Simulation summary

Formula & Space group & Case & Method & Remark & Result \\
\hline
diamond cubic Si & - & Ir substitutional (Ir_Si), 1 out of 54 & DFT (r2SCAN) & doubtful: the moment doesn't fit the electron count, so bands are partly filled on this k-mesh & net spin moment of the cell 0.750 μB; largest spin moment on one atom 0.128 μB \\
InO & I4/mmm & Pb substituting for In, 10% Pb & DFT (LDA) & doubtful & net spin moment of the cell 0.372 μB; largest spin moment on one atom 0.156 μB \\
ordered In0.5Ga0.5As & C222 & neutral antisite In on the As sublattice (In_As) (site 2 of 2), 24 atoms/cell & WC & doubtful & net spin moment of the cell 0.144 μB; largest spin moment on one atom 0.040 μB \\
SrFeGa4 & Pmma & Al substituting for Ga (4-fold site), 1 in 16 & hybrid DFT (HSE06) & doubtful: a label or description may not fit the structure that was computed & net spin moment of the cell 7.789 μB \\
MgZnCo4S8 & F-43m & neutral Cu interstitial, 28-atom cell & DFT (LDA) & doubtful & net spin moment of the cell 0.001 μB; largest spin moment on one atom 0.000 μB \\
CoCN2 & P63/mmc & neutral H interstitial, 32-atom cell & hybrid DFT (HSE06) & doubtful & net spin moment of the cell 7 μB; largest spin moment on one atom 2.559 μB \\
Y2NCl3 & Pbcn & neutral N vacancy, 24-atom cell & DFT (r2SCAN) & - & net spin moment of the cell 1 μB; largest spin moment on one atom 0.103 μB \\
TiS3 & P21/m & substitutional Bi on the Ti site (Bi_Ti), 1 out of 8 & r2SCAN+D3(BJ)-ATM & - & net spin moment of the cell 1 μB; largest spin moment on one atom 0.090 μB \\
L12 Pt3In & Pm-3m & substitutional Fe on the In site (Fe_In), 1 out of 8 & WC & doubtful & net spin moment of the cell 4.688 μB \\
MoO3 & P1 & neutral Mo vacancy (V_Mo) (site 3 of 4), 32 atoms/cell & DFT (r2SCAN) & - & net spin moment of the cell 4 μB; largest spin moment on one atom 1.199 μB \\
PNO & P32 & C substituting for N, 11.1% C & DFT (r2SCAN) & - & net spin moment of the cell 1 μB; largest spin moment on one atom 0.420 μB \\
CaInCl3 & Cmcm & neutral H in an interstitial position (H_i), 30 atoms/cell & DFT (r2SCAN) & - & net spin moment of the cell 1 μB; largest spin moment on one atom 0.174 μB \\
ordered Ga0.5Al0.5As & P3m1 & substitutional Cd on the Ga site (Cd_Ga) (site 1 of 3), 1 out of 12 & DFT (PBEsol) & doubtful: the moment doesn't fit the electron count, so bands are partly filled on this k-mesh & net spin moment of the cell 0.555 μB; largest spin moment on one atom 0.057 μB \\
Na6P2SbSe7 & R3m & dopants far apart & SOGGA11 & - & net spin moment of the cell 0.000 μB; largest spin moment on one atom 0.000 μB \\
orthorhombic BaTiO3 & - & substitutional Mo on the Ti site (Mo_Ti), 1 out of 8 & r2SCAN+D3(BJ) & - & net spin moment of the cell 2 μB; largest spin moment on one atom 1.001 μB \\
MnSnF6 & P-1 & substitutional Mg on the Mn site (Mg_Mn), 1 out of 4 & r2SCAN+rVV10 & - & net spin moment of the cell 5 μB; largest spin moment on one atom 4.413 μB \\